Calculated properties

Formula  System  Functional  Si–N(leaving group) Wiberg bond index  Charge of the central Si in Knizia's intrinsic atomic orbital scheme [e]  IAO charge q(N) of the leaving atom [e]
the sixth transition state in the aqueous cleavage of the Si-N bond of Si(NH2)2(OH)-N(SiH3)2 (a cluster model of silicon nitride) by two HF  3 further explicit waters, etchant at 1 mol/L, its parts already together, associative path; at this point: Si-N breaks  ωB97M-V/SMD//B3LYP-D4  0.12  1.88  -1.15